Simulation summary

Ga on Al's site next to Y on Al's site in alpha-Al2O3 (space group R-3c) (charge -1, spin 1/2, about C1 symmetry, nucleus: O with 3 Al at 1.83 to 1.97 Å and 1 Ga at 1.88 Å, 1.88 Å from the atom with the most spin) was studied in PBEsol on HSE06 geometries (remark: this charge is never the stable one), where its isotropic ¹⁷O hyperfine constant A_iso equals -68.3 MHz, its ¹⁷O anisotropic HFCC A_aniso (A∥ = A_iso + 2A_aniso) equals -6.02 MHz, its CQ(¹⁷O) equals 2.28 MHz and its integrated spin magnetization in the atom's Voronoi volume equals 0.040 electrons.

Within rev-vdW-DF2//r2SCAN+rVV10, the ligand transfer F* + BBr3 → Br* + BFBr2, which hands Br to a top La atom (originally bonded to 9 F) on LaF3(0001) (1.33 nm² cell) (remark: r2SCAN+rVV10 missed its lab check on barriers; a lower path may exist; a more strongly bound state lies off this path) is found to have an overall activation barrier including product desorption (maximum energy increase from any state to a subsequent one) of 1.02 eV.

The reaction Co* + 2 HCl(g) + pyridine(g) → Co vacancy holding 2 H + CoCl2(py)(g) (py = pyridine) at a top Co atom (originally bonded to 5 O) on clean CoO(100) slab (periodic surface cell, 1.42 nm² in area) was studied in RPBE//r2SCAN+rVV10 (remark: not checked against measurements; a structure isn't fully relaxed), where its overall reaction energy per atom removed equals -1.65 eV.

Ca_Hf-Zr_Hf in monoclinic HfO2 (q = -1, S = 1/2, approximately C1 symmetry) was studied in DD-PBE0 on HSE06 geometries (remark: this charge is never the stable one), where its combined contribution of all calcium atoms to the net spin magnetisation equals 0.01 electrons, its combined contribution of all hafnium atoms to the net spin magnetisation equals -0.02 electrons, its combined contribution of all oxygen atoms to the net spin magnetisation equals 1.01 electrons and its combined contribution of all zirconium atoms to the net spin magnetisation equals 0.00 electrons.